formula; case; functional; remark; orders of magnitude in uptake-rate ratio, TiSi₂(001) over HfO₂, at 250 °C; orders of magnitude in uptake-rate ratio, TiSi₂(001) over HfO₂, at 400 °C; orders of magnitude in uptake-rate ratio, TiSi₂(001) over HfO₂, at 550 °C
bare C54-TiSi₂(001) vs. a-HfO₂ (6.7 OH/nm²); "initial uptake of MoO2Cl2 after the inhibitor 3-hexyne (100 Pa; a layer with a one-molecule gap in each cell wherever it stays), precursor pressure of 10 Pa"; transition-state theory on rev-vdW-DF2//r2SCAN+rVV10 (no better than guessing on published processes); "this method missed its lab check on sticking probabilities; first steps on ideal surfaces, not a film's selectivity; one patch of a glass that a learned potential made; the slab has a lower form; this approach missed its lab check on selectivity; uptake on TiSi2(001) may be too high"; 0.0; 0.1; 0.4